Computed values

## V2Ru (No. 12)
DFT-r2SCAN results
D(E_F): 0.69 per eV per atom